First-principles data

| Crystal | Symmetry | Case | Method | Remark | Result |
|---|---|---|---|---|---|
| Sn$_{3}$Au$_{2}$Pt | R$\bar{3}$c | Ga atom occupying a Sn lattice site, 1 of 12 replaced | SOGGA | - | electronic density of states near the Fermi level (within about 0.4 eV) 0.390 states/eV per atom |
| La$_{5}$B$_{2}$N$_{4}$O$_{2}$ | P$\bar{1}$ | Cl atom occupying an O lattice site, 1 of 4 replaced | DFT-HSE06 | - | electronic density of states near the Fermi level (within about 0.4 eV) 0.197 states/eV per atom |
| Sn3Ge8C3 | Cm | neutral Sn vacancy (site 2 of 3), 42-atom cell | DFT-HSE06 | - | electronic density of states near the Fermi level (within about 0.4 eV) 0.119 states/eV per atom |
| CuIr$_{3}$La$_{4}$ | Pmm2 | neutral Ir monovacancy (site 2 of 3), 32 atoms per supercell | r2SCAN+D3(BJ)-ATM | - | electronic density of states near the Fermi level (within about 0.4 eV) 0.617 states/eV per atom |
| CaTi3Bi4 | Fmmm | - | DFT (LDA) | - | electronic density of states near the Fermi level (within about 0.4 eV) 0.571 states/eV per atom |
| HfSi$_{2}$ (hafnium disilicide) | C2/c | Pd atom occupying a Si lattice site (next to 4 Hf and 4 Si), 1 of 20 replaced | DFT-r2SCAN | - | electronic density of states near the Fermi level (within about 0.4 eV) 0.237 states/eV per atom |
| AlCuV$_{2}$ | P4/mmm | Ag atom occupying a Cu lattice site, 1 of 8 replaced | DFT-r2SCAN | - | electronic density of states near the Fermi level (within about 0.4 eV) 0.804 states/eV per atom |
| ZnCuRhHf | F$\bar{4}$3m | - | BEEF-vdW | - | electronic density of states near the Fermi level (within about 0.4 eV) 0.638 states/eV per atom |
| W$_{6}$Ta$_{5}$Ti | C2/m | neutral interstitial O, 24 atoms per supercell | PBEsol+U | - | electronic density of states near the Fermi level (within about 0.4 eV) 0.668 states/eV per atom |
| Re$_{2}$Mo$_{2}$S$_{5}$Te$_{2}$Se | Pm | - | rVV10 | - | electronic density of states near the Fermi level (within about 0.4 eV) 0.433 states/eV per atom; excess enthalpy over a mechanical mixture of Pm Mo$_{2}$Re$_{2}$S$_{5}$Te$_{3}$ and Pm Mo$_{2}$Re$_{2}$S$_{5}$Se$_{3}$ -6.017 meV/atom |
| SnW$_{3}$S$_{4}$Se$_{4}$ | Pm | neutral antisite Sn on the W sublattice (next to 1 S and 5 Se), 24 atoms per supercell | rVV10 | - | electronic density of states near the Fermi level (within about 0.4 eV) 0.424 states/eV per atom |
| SrCaAuSi3 | Fmmm | neutral Ca vacancy, 24-atom cell | DFT-PBEsol | - | electronic density of states near the Fermi level (within about 0.4 eV) 0.315 states/eV per atom |
| TaZrC$_{2}$ | C2/m | neutral native C interstitial, 32 atoms per supercell | DFT-r2SCAN | - | electronic density of states near the Fermi level (within about 0.4 eV) 0.237 states/eV per atom |
| SnAlNb$_{6}$ | Pm$\bar{3}$ | - | LAK | - | electronic density of states near the Fermi level (within about 0.4 eV) 1.162 states/eV per atom |
| GaIrO$_{4}$ | I4$_{1}$md | neutral Ir monovacancy, 24 atoms per supercell | DFT (LDA) | - | electronic density of states near the Fermi level (within about 0.4 eV) 0.553 states/eV per atom |
| Ti$_{2}$ZrHfN$_{4}$ | P4/mmm | - | r2SCAN+SOC | - | electronic density of states near the Fermi level (within about 0.4 eV) 0.431 states/eV per atom |
| Ru2IrCo2 | Cm | - | DFT-PBEsol | - | electronic density of states near the Fermi level (within about 0.4 eV) 1.320 states/eV per atom; spin polarization around the Fermi energy -7.09 %; largest local magnetic moment (spin contribution) 1.217 Bohr magnetons |
| VRh3Ga2 | P4/mmm | Cd substituting for Ga, 1 in 8 | HSEsol | - | electronic density of states near the Fermi level (within about 0.4 eV) 0.410 states/eV per atom |
| ZrAl$_{3}$ (zirconium trialuminide) | C2/m | - | DFT-r2SCAN | - | electronic density of states near the Fermi level (within about 0.4 eV) 0.245 states/eV per atom |
| ZnNiAs | P4/nmm | neutral native Ni interstitial, 24 atoms per supercell | HSEsol | - | electronic density of states near the Fermi level (within about 0.4 eV) 0.302 states/eV per atom |
| SnPd$_{5}$P | P4/mmm | - | DFT (LDA) | - | electronic density of states near the Fermi level (within about 0.4 eV) 0.415 states/eV per atom |
| Mn$_{4}$MoTi | F$\bar{4}$3m | neutral antisite Ti on the Mo sublattice, 24 atoms per supercell | DFT (LDA) | - | electronic density of states near the Fermi level (within about 0.4 eV) 1.464 states/eV per atom |
| Ta$_{2}$PtTe$_{2}$Se$_{4}$ | C2/m | - | optPBE-vdW | - | electronic density of states near the Fermi level (within about 0.4 eV) 0.189 states/eV per atom |
| VTiGe | P4/nmm | - | DFT-r2SCAN | - | electronic density of states near the Fermi level (within about 0.4 eV) 0.568 states/eV per atom |
| CaBaN$_{4}$ | C2 | - | DFT-HSE06 | - | electronic density of states near the Fermi level (within about 0.4 eV) 0.368 states/eV per atom |
| FeCrCoO$_{4}$ | Imma | neutral O monovacancy (next to 1 Co, 2 Cr and 1 Fe), 28 atoms per supercell | DFT-r2SCAN | not the ground state | electronic density of states near the Fermi level (within about 0.4 eV) 0.226 states/eV per atom; spin polarization around the Fermi energy -39.05 %; total magnetic moment per cell 43.95 Bohr magnetons; largest local magnetic moment (spin contribution) 3.869 Bohr magnetons |
| Ti$_{3}$Al (trititanium aluminide) | Pm$\bar{3}$n | Ga atom occupying an Al lattice site, 1 of 8 replaced | DFT-PBEsol | - | electronic density of states near the Fermi level (within about 0.4 eV) 1.387 states/eV per atom |
| MoNbAs3 | C2/m | - | DFT-HSE06 | - | electronic density of states near the Fermi level (within about 0.4 eV) 0.344 states/eV per atom |
| W$_{3}$Si$_{5}$C$_{8}$ | Pm | Ge atom occupying a C lattice site (site 7 of 8), 1 of 16 replaced | DFT-PBEsol | - | electronic density of states near the Fermi level (within about 0.4 eV) 0.358 states/eV per atom |
| Pd$_{3}$Co$_{4}$Fe$_{3}$ | P3m1 | - | DFT-r2SCAN | - | electronic density of states near the Fermi level (within about 0.4 eV) 0.784 states/eV per atom; spin polarization around the Fermi energy -65.05 %; largest local magnetic moment (spin contribution) 2.926 Bohr magnetons |
| MoPt2Si3 | Pmc21 | Mn substituting for Pt (5-fold site), 12.5% Mn | DFT-r2SCAN | - | electronic density of states near the Fermi level (within about 0.4 eV) 0.248 states/eV per atom; spin polarization around the Fermi energy -16.76 %; total magnetic moment per cell 2.925 Bohr magnetons; largest local magnetic moment (spin contribution) 2.988 Bohr magnetons |
| PdPtSi | P4/nmm | Ga atom occupying a Si lattice site, 1 of 8 replaced | r2SCAN+SOC | - | electronic density of states near the Fermi level (within about 0.4 eV) 0.147 states/eV per atom |